Simulation summary

Q: What does r2SCAN+rVV10 give for the reaction Si (adatom) + Al (top layer) → Si (top layer) + Al (adatom) (incorporation of an adatom) on clean AlN(11-20) (1.07 nm² cell) (remark: includes a rearrangement of the surface)?
A: The avg. Si-host bond distance (top-layer site) is 1.98 Å.